First-principles data

| crystal | system | theory | remark | ²⁹Si Fermi contact term [MHz] | anisotropic ²⁹Si hyperfine constant b (A∥ = a + 2b) [MHz] |
|---|---|---|---|---|---|
| 3C-carborundum | P substitutional on Si neighboring the Si vacancy, 3C polytype, charge 0, spin 3/2, about Cs symmetry, nucleus: Si with 4 C at 1.83 to 1.92 Å, 4.91 Å from the atom with the most spin, mean of 2 alike | HSE06 hybrid DFT | the isotropic part lacks core polarization | 10.1 | -0.19 |